formula, theory, remark, result
K(110)/Ti-terminated Ti5Si3(10−11), r2SCAN+rVV10, -, separation work 0.92 J/m^2; metal–substrate work of adhesion Wa (not exceeding 2σ_metal) 0.26 J/m^2; contact angle 0 deg; vertical distance across the interface 2.31 angstrom
trigonal HfSe2(0001) with an orthorhombic CaSc2O4(001) overlayer, r2SCAN+rVV10 with HSE06 band edges, -, valence band discontinuity ΔEv (positive if higher in CaSc2O4) -0.98 eV; conduction band discontinuity ΔEc (positive if higher in CaSc2O4) 3.22 eV
chalcopyrite AgInTe2(001) with a B1 MgO(100) overlayer, r2SCAN+rVV10, -, ideal work of separation (W_sep) 0.20 J/m^2; shortest interatomic distance across the interface 3.06 angstrom; interfacial dipole energy -0.33 eV
film of orthorhombic NiSi(011) on orthorhombic RuAs2(010), r2SCAN+rVV10 with HSE06 band edges, this method failed a lab check: a barrier's change between two metals on one substrate, φBn 0.02 eV; φBp 0.98 eV